Calculated properties

[r2SCAN+rVV10] As2CdSn (space group P2/m): atomic volume = 27.6 Å^3/atom
[r2SCAN+D4] Lu6Y4Te15 (space group C2/m): atomic volume = 33.9 Å^3/atom
[DFT-HSE06] RbAg2NbS4 (space group I-42m): atomic volume = 26.3 Å^3/atom
[DFT-HSE06] As4CdGe2Zn (space group I-4), non-spin-polarized: atomic volume = 24.0 Å^3/atom